{"compound": "gaseous MoCl5(NH2)", "system": "name: amidopentachloromolybdenum", "method": "CCSD(T)//ωB97X-D3(BJ)", "remark": "not checked against measurements", "vertical electron affinity [eV]": 3.92, "adiabatic electron affinity E_ea [eV]": 4.36}
{"compound": "gaseous Ni(OH)(dmamp)", "system": "name: (1-dimethylamino-2-methyl-2-propoxo)(hydroxo)nickel", "method": "B2GP-PLYP-D3(BJ)//ωB97X-D3(BJ)", "remark": "not checked against measurements; spin-contaminated; an electronic state is unsure", "vertical electron affinity [eV]": -0.38, "adiabatic electron affinity E_ea [eV]": -0.06, "vertical photodetachment energy of the anion [eV]": 0.41}